{"formula": "the reaction Al(acac)(CH3)* → Al(CH3)* + acac* on Mo(321)", "case": "acac: acetylacetonate", "xc": "harmonic transition-state theory on r2SCAN+rVV10//rev-vdW-DF2", "remark": "the same calculation in rev-vdW-DF2 missed its lab check on barriers", "log10 of the forward rate constant in s⁻¹ (200 °C)": 1.4, "log10 of the forward rate constant in s⁻¹ (300 °C)": 3.5, "log10 of the forward rate constant in s⁻¹ (400 °C)": 4.9, "log10 of the backward rate constant in s⁻¹ (300 °C, per site at unit coverages)": 0.7}
{"formula": "the reaction chain-C6* → 2 CCC* on Al-terminated Al3Ti(110)", "case": "chain-C6: a chain of bare carbon atoms", "xc": "harmonic transition-state theory on rev-vdW-DF2", "remark": "this method missed its lab check on barriers; the surface itself rearranges", "log10 of the forward rate constant in s⁻¹ (200 °C)": 10.1, "log10 of the forward rate constant in s⁻¹ (300 °C)": 10.6, "log10 of the forward rate constant in s⁻¹ (400 °C)": 10.9, "log10 of the backward rate constant in s⁻¹ (300 °C, per site at unit coverages)": -5.2}
{"formula": "CH2N(ads) → HCN(ads) + H(ads) on TiN(100) with mixed N/Ti termination", "xc": "harmonic transition-state theory on r2SCAN+rVV10//rev-vdW-DF2", "remark": "the same calculation in rev-vdW-DF2 missed its lab check on barriers", "log10 of the forward rate constant in s⁻¹ (200 °C)": 4.1, "log10 of the forward rate constant in s⁻¹ (300 °C)": 5.7, "log10 of the forward rate constant in s⁻¹ (400 °C)": 6.7, "log10 of the backward rate constant in s⁻¹ (300 °C, per site at unit coverages)": 12.6}
{"formula": "the reaction CH3C(C)CH3* → CH3C(C)CH2* + H* on Al/Co-terminated CoAl(110)", "xc": "harmonic transition-state theory on rev-vdW-DF2", "remark": "this method missed its lab check on barriers", "log10 of the forward rate constant in s⁻¹ (200 °C)": 3.2, "log10 of the forward rate constant in s⁻¹ (300 °C)": 4.8, "log10 of the forward rate constant in s⁻¹ (400 °C)": 6.0, "log10 of the backward rate constant in s⁻¹ (300 °C, per site at unit coverages)": 3.4}
{"formula": "the reaction CH4* → CH3* + H* on Al-terminated θ-CuAl2(001) precovered with 4.1 CH3 per nm²", "case": "1.46 nm² cell", "xc": "harmonic transition-state theory on r2SCAN+rVV10//rev-vdW-DF2", "remark": "the same calculation in rev-vdW-DF2 missed its lab check on clean surfaces' barriers; the surface itself rearranges", "log10 of the forward rate constant in s⁻¹ (200 °C)": -6.1, "log10 of the forward rate constant in s⁻¹ (300 °C)": -3.3, "log10 of the forward rate constant in s⁻¹ (400 °C)": -1.2, "log10 of the backward rate constant in s⁻¹ (300 °C, per site at unit coverages)": -0.2, "log10 of the reaction probability per collision from the gas (300 °C, if the layer doesn't block it)": -11.9}
{"formula": "loss of one H atom from adsorbed C2H5 to the Ni(111) surface, leaving CH3CH* and H*", "xc": "harmonic transition-state theory on r2SCAN+rVV10//rev-vdW-DF2", "remark": "the same calculation in rev-vdW-DF2 missed its lab check on barriers", "log10 of the forward rate constant in s⁻¹ (200 °C)": 8.8, "log10 of the forward rate constant in s⁻¹ (300 °C)": 9.6, "log10 of the forward rate constant in s⁻¹ (400 °C)": 10.1, "log10 of the backward rate constant in s⁻¹ (300 °C, per site at unit coverages)": 7.5}
{"formula": "reaction Rh(acac)(CO)2* + O* → Rh(CH3C(O)CHC(CH2)O)(CO)2* + OH* on Rh(111) precovered with 7.6 O per nm²", "case": "1.57 nm² cell, acac: acetylacetonate", "xc": "harmonic transition-state theory on r2SCAN+rVV10//rev-vdW-DF2", "remark": "the same calculation in rev-vdW-DF2 missed its lab check on clean surfaces' barriers; the layer rearranges into a higher form than its reference, and a lower one may exist; the search may have missed a lower arrangement of the layer; the slab's lower magnetic state isn't used; may be too fast, as any rise to the separated fragments isn't counted", "log10 of the forward rate constant in s⁻¹ (200 °C, per site at unit coverages)": 4.2, "log10 of the forward rate constant in s⁻¹ (300 °C, per site at unit coverages)": 5.6, "log10 of the forward rate constant in s⁻¹ (400 °C, per site at unit coverages)": 6.6}
{"formula": "dissociation of adsorbed CHOH into adsorbed CH and OH on the Al-terminated Al3Ta(110) surface", "xc": "harmonic transition-state theory on RPBE//rev-vdW-DF2", "log10 of the forward rate constant in s⁻¹ (200 °C)": 12.9, "log10 of the forward rate constant in s⁻¹ (300 °C)": 13.0, "log10 of the forward rate constant in s⁻¹ (400 °C)": 13.0, "log10 of the backward rate constant in s⁻¹ (300 °C, per site at unit coverages)": -3.4}
{"formula": "Al(CH3CH(CH2)CH3)2Cl* → Al(CH3CH(CH2)CH3)Cl* + CH3CH(CH2)CH3* on the Al/Ni-terminated NiAl(110) surface", "xc": "harmonic transition-state theory on RPBE//rev-vdW-DF2", "log10 of the forward rate constant in s⁻¹ (200 °C)": 9.5, "log10 of the forward rate constant in s⁻¹ (300 °C)": 10.1, "log10 of the forward rate constant in s⁻¹ (400 °C)": 10.5, "log10 of the backward rate constant in s⁻¹ (300 °C, per site at unit coverages)": 9.3, "log10 of the reaction probability per collision from the gas (300 °C)": -9.5}
{"formula": "scission of HCN* into CH* and N* on γ-TiAl(110) terminated by Al", "xc": "harmonic transition-state theory on rev-vdW-DF2", "remark": "this method missed its lab check on barriers", "log10 of the forward rate constant in s⁻¹ (200 °C)": 7.4, "log10 of the forward rate constant in s⁻¹ (300 °C)": 8.4, "log10 of the forward rate constant in s⁻¹ (400 °C)": 9.2, "log10 of the backward rate constant in s⁻¹ (300 °C, per site at unit coverages)": -3.1, "log10 of the reaction probability per collision from the gas (300 °C)": 0.0}
{"formula": "loss of one I atom from adsorbed SiI2 to the Cu(111) surface, leaving SiI* and I*", "xc": "harmonic transition-state theory on optB88-vdW//rev-vdW-DF2", "remark": "the same calculation in rev-vdW-DF2 missed its lab check on barriers; no saddle was found on the path", "log10 of the forward rate constant in s⁻¹ (200 °C)": 13.0, "log10 of the forward rate constant in s⁻¹ (300 °C)": 13.1, "log10 of the forward rate constant in s⁻¹ (400 °C)": 13.1, "log10 of the backward rate constant in s⁻¹ (300 °C, per site at unit coverages)": 9.5, "log10 of the reaction probability per collision from the gas (300 °C)": 0.0}
{"formula": "reaction CH* → C* + H* on Si-terminated tetragonal MoSi2(112)", "xc": "harmonic transition-state theory on rev-vdW-DF2", "remark": "this method missed its lab check on barriers; the surface itself rearranges", "log10 of the forward rate constant in s⁻¹ (200 °C)": -5.3, "log10 of the forward rate constant in s⁻¹ (300 °C)": -2.1, "log10 of the forward rate constant in s⁻¹ (400 °C)": 0.2, "log10 of the backward rate constant in s⁻¹ (300 °C, per site at unit coverages)": 5.4}